First-principles data

Compound; Space group; Case; measured; Theory; Remark; Result
nickel germanide; -; (001) film, ca. 12 Å thick; -; DFT (PBEsol); -; "lattice constant a 3.433 Å; lattice constant b 5.321 Å; mean distance to the nearest neighbour 2.329 Å; height between the outermost atoms 10.26 Å"
InGaAl2Sb4; Pm; neutral Sb-on-Ga antisite, 32-atom cell; -; DFT (PBEsol); -; "mean outward shift of the defect site's first shell of neighbours 0.266 Å; largest shift of a host atom 0.455 Å"
L10 NiPt (1 1 0); -; 3.8 Å thick film; -; DFT (PBEsol); -; surface energy 2.5 J/m2
CGe₆Si (112̄0); P3m1, #156; 7.6 Å thick film; -; DFT (PBEsol); doubtful; work function 4.4 eV
tantalum disulfide; -; neutral antisite S on the Ta sublattice in a sheet, 36-atom supercell; -; DFT (PBEsol); -; work function 5.9 eV
Ge₄SiSn (112̄0); P3m1, #156; H-passivated thin film, t = 6.2 Å; -; DFT (PBE); -; theoretical smallest direct gap 1.464 eV
C11b NbSi2; I4/mmm; Mo substituting for Nb, 1 in 9; -; DFT (PBEsol); -; "lattice constant a 3.248 Å; lattice constant c 8.150 Å; mean distance from the doped site to its 10 nearest neighbours 2.655 Å; change in volume per atom -0.930 %"
Ba₄HfO₁₂TiZr₂; I4mm, #107; N on the O site (site 5 of 5), 8.33% N doping; -; DFT (PBEsol); -; "net spin moment of the cell 0.999 μB; largest spin moment on one atom 0.468 μB"
half-Heusler MnNiSb; -; Ge on the Sb site, substituted fraction x = 1/8; -; DFT (PBEsol); -; "lattice constant a 5.780 Å; mean distance from the doped site to its 4 nearest neighbours 2.447 Å; change in volume per atom -2.045 %"
C₃Ge₂Si₃Sn₂ (112̄0); R3m, #160; 5.4 Å thick film; -; PET-OMAD-S (machine-learned potential); -; surface energy 1.0 J/m2
K4Br3Cl; Im-3m; O substituting for Br, 1 in 12; -; PBE+D3(BJ); -; "net spin moment of the cell 1 μB; largest spin moment on one atom 0.974 μB"
delafossite CuScO2; R-3m; neutral Cu vacancy, 28-atom cell; -; PBEsol+U; -; "net spin moment of the cell 1 μB; largest spin moment on one atom 0.150 μB"
CuNaSe (1 0 0); P4/nmm, #129; 8.1 Å thick film; -; PBE+D4; doubtful: it includes the strain energy of another functional's geometry; surface energy 0.6 J/m2
I₆PbSn; R3, #146; -; -; PET-OMAD-S+D3(BJ) (machine-learned potential); -; "elastic constant C44 7.67 GPa; Poisson's ratio (Hill average) 0.313"
Al4P3N; P-43m; Se substituting for P, 1 in 12; -; hybrid DFT (HSE06); -; "theoretical widest gap near the Fermi level 1.216 eV; theoretical gap between filled and empty levels 0.000 eV"
AuCoSi₂ (0 1 0); Pmc2₁, #26; 12.0 Å thick film; -; DFT (PBE); -; work function 4.4 eV
SD-Li₂NO₂P; -; Ge on the P site, substituted fraction x = 1/6; -; DFT (PBE); -; "net spin moment of the cell 1 μB; largest spin moment on one atom 0.392 μB"
Zn2HfGeO6; R3; -; -; DFT (PBE); -; volume 11 Å³/atom
AlAs₃In₃P; P3m1, #156; Sn on the In site (site 3 of 3), substituted fraction x = 1/12; -; DFT (PBEsol); -; "lattice constant a 4.203 Å; lattice constant c 13.74 Å; mean distance from the doped site to its 4 nearest neighbours 2.614 Å; change in volume per atom 0.641 %"
lanthanum copper oxysulfide; Cmme, #67; Mg on the Cu site, 25% Mg-doped, under +0.5% (110) epitaxial strain; undoped LaCuOS (tetragonal, P4/nmm): optical gap 3.14 eV (direct); LAK; -; "theoretical widest gap near the Fermi level 2.376 eV; theoretical gap between filled and empty levels 0.000 eV"
HfO₄W (0 1 0); Pmn2₁, #31; 9.8 Å thick film; -; DFT (PBE); -; work function 5.1 eV
As₄Ba₄CdSn; Cm, #8; -; -; DFT (LDA); doubtful: it includes the strain energy of another functional's geometry; energy of mixing from Ba2CdAs2 and Ba2SnAs2 in the Cmc21 structure 44.38 meV/atom
CdCl2; R-3m; sheet, 2 layers; -; r2SCAN+D3(BJ); -; electron affinity 3.9 eV
rock-salt thorium monosulfide (1 1 0); -; 6.0 Å thick film; -; DFT (r2SCAN); -; "mean distance to the nearest neighbour 2.801 Å; distance between the film's outermost nuclei 4.152 Å; shortest distance between two atoms 2.733 Å"